We ran r²SCAN+rVV10 on wurtzite AlN with Zn on 12.5% of the cation sites and Si on 12.5% of the cation sites (stress-free, one quasi-random Al36Zn6Si6N48 cell) and found that its effective coordination number (ECN) of Al is 3.9, its mean interatomic distance from Al to its bonded neighbors is 1.882 angstrom, its effective coordination number (ECN) of Si is 3.9, its mean interatomic distance from Si to its bonded neighbors is 1.773 angstrom, its effective coordination number (ECN) of Zn is 3.9 and its mean interatomic distance from Zn to its bonded neighbors is 2.008 angstrom. When Gd-substituted AlN in the layered hexagonal phase, kept flat, with Gd at 16.7% cation-site occupancy (epitaxial constraint: wurtzite-phase (0001), biaxial strain -3%, single quasirandom configuration, Al40Gd8N48) is calculated with r²SCAN+rVV10, the effective coordination number (ECN) of Al is 3.4, the mean interatomic distance from Al to its bonded neighbors is 1.843 angstrom, the effective coordination number (ECN) of Gd is 3.9, the mean interatomic distance from Gd to its bonded neighbors is 2.273 angstrom, the effective coordination number (ECN) of N is 3.0 and the mean interatomic distance from N to its bonded neighbors is 1.853 angstrom. We ran r²SCAN+rVV10 on halite-structured AlN with a cation-site Zn occupancy of 12.5% and compensating nitrogen vacancies making up 4.17% of the N sublattice (relaxed lattice parameters and positions (zero stress), one Al42Zn6N46 SQS, no configurational averaging) and found that its effective coordination number (ECN) of Al is 5.7, its mean interatomic distance from Al to its bonded neighbors is 2.016 angstrom, its effective coordination number (ECN) of Zn is 5.3, its mean interatomic distance from Zn to its bonded neighbors is 2.099 angstrom, its effective coordination number (ECN) of N is 5.8 and its mean interatomic distance from N to its bonded neighbors is 2.024 angstrom. When rs-AlN with 25 cation% Mg and 25 cation% Ti (relaxed lattice parameters and positions (zero stress), one Al24Mg12Ti12N48 SQS, no configurational averaging) is calculated with r²SCAN+rVV10, the effective coordination number (ECN) of Al is 5.9, the mean interatomic distance from Al to its bonded neighbors is 2.048 angstrom, the effective coordination number (ECN) of Ti is 5.8, the mean interatomic distance from Ti to its bonded neighbors is 2.055 angstrom, the effective coordination number (ECN) of Mg is 5.9 and the mean interatomic distance from Mg to its bonded neighbors is 2.140 angstrom. We ran r²SCAN+rVV10 on wz-AlN:Sr,Sn with 4.17% Sr and 4.17% Sn as percentages of all cation sites (relaxed lattice parameters and positions (zero stress), one Al44Sr2Sn2N48 SQS, no configurational averaging) and found that its effective coordination number (ECN) of Al is 4.0, its mean interatomic distance from Al to its bonded neighbors is 1.898 angstrom, its effective coordination number (ECN) of Sr is 4.0, its mean interatomic distance from Sr to its bonded neighbors is 2.344 angstrom, its effective coordination number (ECN) of Sn is 4.0 and its mean interatomic distance from Sn to its bonded neighbors is 2.044 angstrom. We ran r²SCAN+rVV10 on wurtzite AlN containing 8.33 at.% lutetium relative to total cations ((0001) film, biaxial strain ε = -2%, one quasi-random cation arrangement in an Al44Lu4N48 cell) and found that its effective coordination number (ECN) of Al is 4.0, its mean interatomic distance from Al to its bonded neighbors is 1.879 angstrom, its effective coordination number (ECN) of Lu is 4.0, its mean interatomic distance from Lu to its bonded neighbors is 2.115 angstrom, its effective coordination number (ECN) of N is 3.9 and its mean interatomic distance from N to its bonded neighbors is 1.887 angstrom. We ran r²SCAN+rVV10 on In-substituted Al0.83Sc0.17N in the layered hexagonal phase, kept flat, with In at 16.7% cation-site occupancy (relaxed lattice parameters and positions (zero stress), one Al32Sc8In8N48 SQS, no configurational averaging) and found that its effective coordination number (ECN) of Al is 4.3, its mean interatomic distance from Al to its bonded neighbors is 1.966 angstrom, its effective coordination number (ECN) of In is 4.8, its mean interatomic distance from In to its bonded neighbors is 2.164 angstrom, its effective coordination number (ECN) of Sc is 4.8 and its mean interatomic distance from Sc to its bonded neighbors is 2.107 angstrom. We ran r²SCAN+rVV10 on ZB AlN containing 4.17% magnesium and 2.08% vanadium (cation basis) (relaxed lattice parameters and positions (zero stress), one Al45Mg2VN48 SQS, no configurational averaging) and found that its effective coordination number (ECN) of Al is 4.0, its mean interatomic distance from Al to its bonded neighbors is 1.890 angstrom, its effective coordination number (ECN) of V is 4.0, its mean interatomic distance from V to its bonded neighbors is 1.820 angstrom, its effective coordination number (ECN) of Mg is 4.0 and its mean interatomic distance from Mg to its bonded neighbors is 2.028 angstrom. When wurtzite-type AlN containing O at 6.25% of anion sites and charge-balancing cation vacancies at 2.08% of cation sites ((0001) film, biaxial misfit strain +3%, Al47N45O3 computational cell) is calculated with r²SCAN+rVV10, the effective coordination number (ECN) of Al is 4.0, the mean interatomic distance from Al to its bonded neighbors is 1.910 angstrom, the effective coordination number (ECN) of N is 4.0, the mean interatomic distance from N to its bonded neighbors is 1.914 angstrom, the effective coordination number (ECN) of O is 3.0 and the mean interatomic distance from O to its bonded neighbors is 1.836 angstrom. We ran r²SCAN+rVV10 on La-substituted AlN in the layered hexagonal phase, kept flat, with La at 8.33% cation-site occupancy (epitaxial constraint: wurtzite-phase (0001), biaxial strain +1%, single quasirandom configuration, Al44La4N48) and found that its effective coordination number (ECN) of Al is 3.6, its mean interatomic distance from Al to its bonded neighbors is 1.851 angstrom, its effective coordination number (ECN) of La is 4.2, its mean interatomic distance from La to its bonded neighbors is 2.274 angstrom, its effective coordination number (ECN) of N is 3.3 and its mean interatomic distance from N to its bonded neighbors is 1.850 angstrom. We ran r²SCAN+rVV10 on wz-AlN:Ca,Si with 16.7% Ca and 16.7% Si as percentages of all cation sites ((0001) film, biaxial strain ε = +3%, one quasi-random cation arrangement in an Al32Ca8Si8N48 cell) and found that its effective coordination number (ECN) of Al is 3.8, its mean interatomic distance from Al to its bonded neighbors is 1.917 angstrom, its effective coordination number (ECN) of Ca is 4.2, its mean interatomic distance from Ca to its bonded neighbors is 2.290 angstrom, its effective coordination number (ECN) of Si is 3.8 and its mean interatomic distance from Si to its bonded neighbors is 1.789 angstrom. We ran r²SCAN+rVV10 on zinc blende AlN doped with Si on 18.8% of cation sites, charge-compensated by cation vacancies on 6.25% of cation sites (relaxed lattice parameters and positions (zero stress), one Al36Si9N48 SQS, no configurational averaging) and found that its effective coordination number (ECN) of Al is 3.9, its mean interatomic distance from Al to its bonded neighbors is 1.881 angstrom, its effective coordination number (ECN) of Si is 3.8, its mean interatomic distance from Si to its bonded neighbors is 1.754 angstrom, its effective coordination number (ECN) of N is 3.6 and its mean interatomic distance from N to its bonded neighbors is 1.848 angstrom. We ran r²SCAN+rVV10 on wurtzite AlN with Sc on 20.8% of the cation sites (stress-free, one quasi-random Al38Sc10N48 cell) and found that its effective coordination number (ECN) of Al is 4.0, its mean interatomic distance from Al to its bonded neighbors is 1.900 angstrom, its effective coordination number (ECN) of Sc is 4.0, its mean interatomic distance from Sc to its bonded neighbors is 2.068 angstrom, its effective coordination number (ECN) of N is 3.8 and its mean interatomic distance from N to its bonded neighbors is 1.922 angstrom. When tetragonal (P42/nmc) HfO2 with Al on 12.5% of the cation sites and compensating vacancies on 3.12% of the O sites (clamped to the polar phase's (001) plane at 0% biaxial strain, in its own lowest orientation, one quasi-random Hf28Al4O62 cell) is calculated with r²SCAN+rVV10 (remark: the tetragonal cell is distorted, and is tetragonal only on average), the effective coordination number (ECN) of Al is 4.3, the mean interatomic distance from Al to its bonded neighbors is 1.813 angstrom, the effective coordination number (ECN) of Hf is 6.5, the mean interatomic distance from Hf to its bonded neighbors is 2.120 angstrom, the effective coordination number (ECN) of O is 3.1 and the mean interatomic distance from O to its bonded neighbors is 2.070 angstrom. When layered hexagonal (held flat) Al0.75Sc0.25N with Ga on 16.7% of the cation sites (clamped to the wurtzite phase's (0001) plane at +3% biaxial strain, one quasi-random Al28Sc12Ga8N48 cell) is calculated with r²SCAN+rVV10, the effective coordination number (ECN) of Al is 4.0, the mean interatomic distance from Al to its bonded neighbors is 1.921 angstrom, the effective coordination number (ECN) of Ga is 3.9, the mean interatomic distance from Ga to its bonded neighbors is 1.949 angstrom, the effective coordination number (ECN) of Sc is 4.7 and the mean interatomic distance from Sc to its bonded neighbors is 2.083 angstrom. We ran r²SCAN+rVV10 on wurtzite AlN with Zn on 8.33% of the cation sites and Ti on 8.33% of the cation sites ((0001) film at +1% biaxial strain, one quasi-random Al40Zn4Ti4N48 cell) and found that its effective coordination number (ECN) of Al is 4.0, its mean interatomic distance from Al to its bonded neighbors is 1.898 angstrom, its effective coordination number (ECN) of Zn is 4.0, its mean interatomic distance from Zn to its bonded neighbors is 2.038 angstrom, its effective coordination number (ECN) of Ti is 3.9 and its mean interatomic distance from Ti to its bonded neighbors is 1.930 angstrom. When P42/nmc-phase ZrO2 whose cation sites are 18.8% Al and whose O sites are 4.69% vacant, the vacancies compensating the dopant (relaxed lattice parameters and positions (zero stress), one Zr26Al6O61 SQS, no configurational averaging) is calculated with r²SCAN+rVV10 (remark: the tetragonal cell is distorted, and is tetragonal only on average), the effective coordination number (ECN) of Al is 4.6, the mean interatomic distance from Al to its bonded neighbors is 1.850 angstrom, the effective coordination number (ECN) of Zr is 6.5, the mean interatomic distance from Zr to its bonded neighbors is 2.137 angstrom, the effective coordination number (ECN) of O is 3.0 and the mean interatomic distance from O to its bonded neighbors is 2.068 angstrom. When polar orthorhombic (Pca21) Hf0.5Zr0.5O2 with Al on 12.5% of the cation sites and compensating vacancies on 3.12% of the O sites ((001) film at 0% biaxial strain, one quasi-random Hf14Zr14Al4O62 cell) is calculated with r²SCAN+rVV10 (remark: a more distorted form of the stress-free polar phase is lower), the effective coordination number (ECN) of Al is 5.1, the mean interatomic distance from Al to its bonded neighbors is 1.903 angstrom, the effective coordination number (ECN) of Hf is 6.3, the mean interatomic distance from Hf to its bonded neighbors is 2.112 angstrom, the effective coordination number (ECN) of Zr is 6.4 and the mean interatomic distance from Zr to its bonded neighbors is 2.132 angstrom. We ran r²SCAN+rVV10 on tetragonal ZrO2 (P42/nmc) whose cation sites are 3.12% Al and 3.12% Sc and whose O sites are 1.56% vacant for charge compensation (relaxed lattice parameters and positions (zero stress), one Zr30AlScO63 SQS, no configurational averaging) and found that its effective coordination number (ECN) of Al is 4.0, its mean interatomic distance from Al to its bonded neighbors is 1.827 angstrom, its effective coordination number (ECN) of Zr is 6.7, its mean interatomic distance from Zr to its bonded neighbors is 2.153 angstrom, its effective coordination number (ECN) of Sc is 6.2 and its mean interatomic distance from Sc to its bonded neighbors is 2.143 angstrom. We ran r²SCAN+rVV10 on wurtzite Al0.67Sc0.33N with Ge on 18.8% of the cation sites and compensating vacancies on 6.25% of the cation sites (stress-free, one quasi-random Al20Sc16Ge9N48 cell) and found that its effective coordination number (ECN) of Al is 3.9, its mean interatomic distance from Al to its bonded neighbors is 1.902 angstrom, its effective coordination number (ECN) of Sc is 4.1, its mean interatomic distance from Sc to its bonded neighbors is 2.089 angstrom, its effective coordination number (ECN) of Ge is 3.9 and its mean interatomic distance from Ge to its bonded neighbors is 1.873 angstrom. When wurtzite Al0.67Sc0.33N with La on 8.33% of the cation sites ((0001) film at +1% biaxial strain, one quasi-random Al28Sc16La4N48 cell) is calculated with r²SCAN+rVV10, the effective coordination number (ECN) of Al is 4.0, the mean interatomic distance from Al to its bonded neighbors is 1.925 angstrom, the effective coordination number (ECN) of Sc is 4.1, the mean interatomic distance from Sc to its bonded neighbors is 2.104 angstrom, the effective coordination number (ECN) of La is 4.1 and the mean interatomic distance from La to its bonded neighbors is 2.349 angstrom. When Gd-substituted Al0.83Sc0.17N in the layered hexagonal phase, kept flat, with Gd at 12.5% cation-site occupancy (relaxed lattice parameters and positions (zero stress), one Al34Sc8Gd6N48 SQS, no configurational averaging) is calculated with r²SCAN+rVV10, the effective coordination number (ECN) of Al is 4.3, the mean interatomic distance from Al to its bonded neighbors is 1.972 angstrom, the effective coordination number (ECN) of Gd is 4.8, the mean interatomic distance from Gd to its bonded neighbors is 2.254 angstrom, the effective coordination number (ECN) of Sc is 4.7 and the mean interatomic distance from Sc to its bonded neighbors is 2.116 angstrom. When zinc blende AlN with Ca on 16.7% of the cation sites and Zr on 16.7% of the cation sites (stress-free, one quasi-random Al32Ca8Zr8N48 cell) is calculated with r²SCAN+rVV10, the effective coordination number (ECN) of Al is 3.9, the mean interatomic distance from Al to its bonded neighbors is 1.912 angstrom, the effective coordination number (ECN) of Zr is 4.0, the mean interatomic distance from Zr to its bonded neighbors is 2.070 angstrom, the effective coordination number (ECN) of Ca is 4.0 and the mean interatomic distance from Ca to its bonded neighbors is 2.286 angstrom. We ran r²SCAN+rVV10 on layered hexagonal (held flat) Al0.67Sc0.33N with Gd on 2.08% of the cation sites (stress-free, one quasi-random Al31Sc16GdN48 cell) and found that its effective coordination number (ECN) of Al is 4.6, its mean interatomic distance from Al to its bonded neighbors is 1.980 angstrom, its effective coordination number (ECN) of Sc is 4.8, its mean interatomic distance from Sc to its bonded neighbors is 2.113 angstrom, its effective coordination number (ECN) of Gd is 4.9 and its mean interatomic distance from Gd to its bonded neighbors is 2.243 angstrom. When wurtzite AlN containing 25 at.% yttrium relative to total cations (relaxed lattice parameters and positions (zero stress), one Al36Y12N48 SQS, no configurational averaging) is calculated with r²SCAN+rVV10, the effective coordination number (ECN) of Al is 3.9, the mean interatomic distance from Al to its bonded neighbors is 1.914 angstrom, the effective coordination number (ECN) of Y is 4.1, the mean interatomic distance from Y to its bonded neighbors is 2.224 angstrom, the effective coordination number (ECN) of N is 3.5 and the mean interatomic distance from N to its bonded neighbors is 1.944 angstrom. When rock salt AlN with Sc on 37.5% of the cation sites (stress-free, one quasi-random Al30Sc18N48 cell) is calculated with r²SCAN+rVV10, the effective coordination number (ECN) of Al is 5.9, the mean interatomic distance from Al to its bonded neighbors is 2.076 angstrom, the effective coordination number (ECN) of Sc is 5.9, the mean interatomic distance from Sc to its bonded neighbors is 2.165 angstrom, the effective coordination number (ECN) of N is 5.8 and the mean interatomic distance from N to its bonded neighbors is 2.105 angstrom. When wz-AlN:Li,P with 8.33% Li and 8.33% P as percentages of all cation sites (relaxed lattice parameters and positions (zero stress), one Al40Li4P4N48 SQS, no configurational averaging) is calculated with r²SCAN+rVV10, the effective coordination number (ECN) of Al is 3.8, the mean interatomic distance from Al to its bonded neighbors is 1.873 angstrom, the effective coordination number (ECN) of Li is 3.7, the mean interatomic distance from Li to its bonded neighbors is 1.996 angstrom, the effective coordination number (ECN) of P is 3.8 and the mean interatomic distance from P to its bonded neighbors is 1.683 angstrom. When rock salt Al0.67Sc0.33N with Y on 12.5% of the cation sites (stress-free, one quasi-random Al26Sc16Y6N48 cell) is calculated with r²SCAN+rVV10, the effective coordination number (ECN) of Al is 5.5, the mean interatomic distance from Al to its bonded neighbors is 2.080 angstrom, the effective coordination number (ECN) of Sc is 5.7, the mean interatomic distance from Sc to its bonded neighbors is 2.187 angstrom, the effective coordination number (ECN) of Y is 5.8 and the mean interatomic distance from Y to its bonded neighbors is 2.286 angstrom. When aluminum- and fluorine-doped tetragonal Hf0.5Zr0.5O2 (space group P42/nmc) with Al on 12.5% of the cation sites and F on 6.25% of the anion sites (relaxed lattice parameters and positions (zero stress), one Hf14Zr14Al4O60F4 SQS, no configurational averaging) is calculated with r²SCAN+rVV10 (remark: the tetragonal cell is distorted, and is tetragonal only on average), the effective coordination number (ECN) of Al is 5.0, the mean interatomic distance from Al to its bonded neighbors is 1.864 angstrom, the effective coordination number (ECN) of Hf is 6.3, the mean interatomic distance from Hf to its bonded neighbors is 2.116 angstrom, the effective coordination number (ECN) of Zr is 6.4 and the mean interatomic distance from Zr to its bonded neighbors is 2.135 angstrom. We ran r²SCAN+rVV10 on Lu-substituted Al0.83Sc0.17N in the layered hexagonal phase, kept flat, with Lu at 16.7% cation-site occupancy (relaxed lattice parameters and positions (zero stress), one Al32Sc8Lu8N48 SQS, no configurational averaging) and found that its effective coordination number (ECN) of Al is 4.4, its mean interatomic distance from Al to its bonded neighbors is 1.976 angstrom, its effective coordination number (ECN) of Lu is 4.8, its mean interatomic distance from Lu to its bonded neighbors is 2.184 angstrom, its effective coordination number (ECN) of Sc is 4.8 and its mean interatomic distance from Sc to its bonded neighbors is 2.111 angstrom. When rock salt AlN with Be on 2.08% of the cation sites and O on 2.08% of the anion sites (stress-free, one quasi-random Al47BeN47O cell) is calculated with r²SCAN+rVV10, the effective coordination number (ECN) of Al is 6.0, the mean interatomic distance from Al to its bonded neighbors is 2.015 angstrom, the effective coordination number (ECN) of Be is 3.9, the mean interatomic distance from Be to its bonded neighbors is 1.873 angstrom, the effective coordination number (ECN) of N is 6.0 and the mean interatomic distance from N to its bonded neighbors is 2.012 angstrom. When wz-AlN:Zn,Hf with 16.7% Zn and 16.7% Hf as percentages of all cation sites ((0001) film, biaxial strain ε = +1%, one quasi-random cation arrangement in an Al32Zn8Hf8N48 cell) is calculated with r²SCAN+rVV10, the effective coordination number (ECN) of Al is 3.9, the mean interatomic distance from Al to its bonded neighbors is 1.906 angstrom, the effective coordination number (ECN) of Zn is 3.9, the mean interatomic distance from Zn to its bonded neighbors is 2.045 angstrom, the effective coordination number (ECN) of Hf is 4.0 and the mean interatomic distance from Hf to its bonded neighbors is 2.051 angstrom.